Simulation summary

GFN1-xTB (tight binding) predicts that Ti4N3O [Cmmm, orthorhombic] has a mean atomic volume of 9.3 A^3/atom.
HSE predicts that Pb5CdSe3Te3 [P3m1, trigonal] has a mean atomic volume of 30.7 A^3/atom.